Rb2CuICl3 (Aea2) | r2SCAN+U+rVV10 | Rb 4p electron count per atom (filled states): 6.0 | VBM-referenced center of mass of the occupied Rb 4p partial DOS: -9.21 eV | Cu 3d electron count per atom (filled states): 9.4 | VBM-referenced center of mass of the occupied Cu 3d partial DOS: -3.26 eV | I 5p electron count per atom (filled states): 5.6 | VBM-referenced center of mass of the occupied I 5p partial DOS: -0.78 eV
intermetallic VPd₆Cd (No. 123) | r²SCAN | V 3d electron count per atom (filled states): 3.7 | centroid of the occupied V 3d PDOS (EF = 0): -2.16 eV | Pd 4d electron count per atom (filled states): 9.3 | centroid of the occupied Pd 4d PDOS (EF = 0): -2.75 eV | Cd 4d electron count per atom (filled states): 10 | centroid of the occupied Cd 4d PDOS (EF = 0): -8.68 eV
C₇H₈Cl₂O₄ (No. 5) | r2SCAN+rVV10 | Cl 3p electron count per atom (filled states): 5.1 | VBM-referenced center of mass of the occupied Cl 3p partial DOS: -2.23 eV
intermetallic Sc₄MgRu₅ (No. 123) | r²SCAN | Sc 3d electron count per atom (filled states): 1.8 | centroid of the occupied Sc 3d PDOS (EF = 0): -1.81 eV | Ru 4d electron count per atom (filled states): 7.6 | centroid of the occupied Ru 4d PDOS (EF = 0): -1.63 eV